DFT results

reaction Al(CH3)2(Cp)* → Al(CH3)2* + (Cp)* on Al-terminated NiAl(100) | rev-vdW-DF2 (remark: this method missed its lab check; an adsorbate's ring lies on the surface, and has nearly left its metal; no saddle was found on the path) | barrier along the proposed path, relative to the adsorbed reactant 0.18 eV
the reaction Co(CO)3(NO)* → Co(CO)2(NO)* + CO* on Si-terminated CoSi2(111) precovered with 5.4 Co per nm², 1.12 nm² cell | rev-vdW-DF2 (remark: this method missed its lab check on clean surfaces' barriers; an adsorbed state may be short-lived; it may split as it lands; no saddle was found on the path) | barrier along the proposed path, relative to the adsorbed reactant 0.04 eV
reaction AlH2(acac)* → AlH2* + acac* on Al/Cu-terminated η2-CuAl(001) (axes b < c < a), acac: acetylacetonate | RPBE//rev-vdW-DF2 (remark: no saddle was found on the path) | barrier along the proposed path, relative to the adsorbed reactant 0.88 eV | highest energy on the proposed pathway, relative to the vapor-phase reactant -0.22 eV
elementary step O2* → 2O* on Ir(211) in the presence of 1.8 CH2CHCH2* per nm², simulation cell of 1.09 nm² in the surface plane | optB88-vdW//rev-vdW-DF2 (remark: the same calculation in rev-vdW-DF2 missed its lab check on clean surfaces' barriers; no saddle was found on the path) | barrier along the proposed path, relative to the adsorbed reactant 0.01 eV | energy at the proposed path's maximum minus that of the non-interacting adsorbed products 2.48 eV
dissociation of adsorbed AlCl3F into AlCl2F* and Cl* on Al-terminated ZrAl3(110) (D0₂₃ structure) | optB88-vdW//rev-vdW-DF2 (remark: the same calculation in rev-vdW-DF2 missed its lab check; no saddle, as the path falls straight to the products; the top lies below the separated reactants or products) | barrier along the proposed path, relative to the adsorbed reactant -0.09 eV
reaction Si2H6* → 2 SiH3* on Ni/Si-terminated NiSi(111) precovered with 1.9 (EtCp) per nm², simulation cell of 1.54 nm² in the surface plane | r2SCAN+rVV10//rev-vdW-DF2 (remark: the same calculation in rev-vdW-DF2 missed its lab check on clean surfaces' barriers; the barrier may be far too high, as the top wasn't joined to the reactant; no saddle, as the path falls straight to the products) | barrier along the proposed path, relative to the adsorbed reactant 0.24 eV | energy at the proposed path's maximum minus that of the non-interacting adsorbed products 1.82 eV
reaction AlCpI* → AlI* + (Cp)* on Al-terminated Ni2Al3(10-11) | RPBE//rev-vdW-DF2 (remark: the barrier may be far too high, as the top wasn't joined to the reactant; no saddle, as the path falls straight to the products) | barrier along the proposed path, relative to the adsorbed reactant 0.16 eV
SiH3Cl(ads) → SiH3(ads) + Cl(ads) on Si-terminated TaSi2(10-12), CH3O-precovered at 7.9 nm⁻², simulation cell of 1.53 nm² in the surface plane | optB88-vdW//rev-vdW-DF2 (remark: the same calculation in rev-vdW-DF2 missed its lab check on clean surfaces' barriers; the surface itself rearranges; an adsorbed state may be short-lived; it may split as it lands; the layer has a lower arrangement that the search missed; the search may have missed a lower arrangement of the layer; may include a further rebuilding of the surface; no saddle, and the path may rise further) | barrier along the proposed path, relative to the adsorbed reactant 0.35 eV
ligand-loss step in which adsorbed Al(N(CH3)2)(EtCp) sheds its EtCp ring, which stays adsorbed, leaving Al(N(CH3)2)*, on the RuAl(110) surface terminated by both Al and Ru | optB88-vdW//rev-vdW-DF2 (remark: the same calculation in rev-vdW-DF2 missed its lab check; an adsorbate's ring lies on the surface, and has nearly left its metal; the barrier may be far too high, as the top wasn't joined to the reactant; no saddle, as the path falls straight to the products) | barrier along the proposed path, relative to the adsorbed reactant 0.29 eV
the reaction BH2I* → BH2* + I* on Mo(111) | optB88-vdW//rev-vdW-DF2 (remark: the same calculation in rev-vdW-DF2 missed its lab check; no saddle was found on the path) | barrier along the proposed path, relative to the adsorbed reactant 0.03 eV
RhCl(PF3)2(a) → RhCl(PF3)(a) + PF3(a) on the rhodium (211) surface | optB88-vdW//rev-vdW-DF2 (remark: the same calculation in rev-vdW-DF2 missed its lab check; a bond is so stretched that an adsorbate may be little more than its pieces; it probably has a faster way to split; no saddle, as the path falls straight to the products) | barrier along the proposed path, relative to the adsorbed reactant 0.21 eV
MoOCl4(ads) → MoCl4(ads) + O(ads) on MoSi2(112) (tetragonal, Si termination, Cl precoverage 6.5 nm⁻²), simulation cell of 1.24 nm² in the surface plane | RPBE//rev-vdW-DF2 (remark: the surface itself rearranges; the layer rearranges into a higher form than its reference, and a lower one may exist; an adsorbed state may be short-lived; may include a further rebuilding of the surface; the barrier may be far too high, as the top wasn't joined to the reactant; no saddle, as the path falls straight to the products; the reactant is unbound in this method, so this means little) | barrier along the proposed path, relative to the adsorbed reactant 1.94 eV
dissociation of adsorbed Al(CH3CH(CH2)CH3)2(EtCp) into Al(CH3CH(CH2)CH3)2* and EtCp* on Al/Ir-terminated IrAl(110) | optB88-vdW//rev-vdW-DF2 (remark: the same calculation in rev-vdW-DF2 missed its lab check; an adsorbate's ring lies on the surface, and has nearly left its metal; no saddle was found on the path) | barrier along the proposed path, relative to the adsorbed reactant 0.34 eV